{"formula": "gaseous Si(SiH3)3", "case": "name: tris(silyl)silicon", "xc": "ωB97M-V//ωB97X-D3(BJ)", "remark": "not checked against measurements", "ionization energy without geometry relaxation [eV]": 7.70, "E(neutral) − E(anion) with both at the neutral equilibrium geometry [eV]": 1.72, "EA_ad [eV]": 2.54, "anion vertical electron detachment energy (VEDE) [eV]": 3.35}
{"formula": "gaseous ZrMe2", "case": "name: dimethylzirconium", "xc": "r2SCAN-D4//ωB97X-D3(BJ)", "remark": "not checked against measurements; a ground state's spin is unsure", "ionization energy without geometry relaxation [eV]": 6.39, "adiabatic ionization potential [eV]": 6.22, "E(neutral) − E(anion) with both at the neutral equilibrium geometry [eV]": 0.48, "EA_ad [eV]": 0.56}
{"formula": "gaseous (SiMeCl2)2", "case": "name: 1,1,2,2-tetrachloro-1,2-dimethyldisilane", "xc": "ωB97M-V//ωB97X-D3(BJ)", "ionization energy without geometry relaxation [eV]": 9.80, "adiabatic ionization potential [eV]": 9.08, "EA_ad [eV]": 0.54}
{"formula": "gaseous AlMe2Ph", "case": "name: dimethyl(phenyl)aluminium", "xc": "r2SCAN-D4//ωB97X-D3(BJ)", "remark": "not checked against measurements", "ionization energy without geometry relaxation [eV]": 8.76, "adiabatic ionization potential [eV]": 8.31, "EA_ad [eV]": 0.32, "anion vertical electron detachment energy (VEDE) [eV]": 1.02}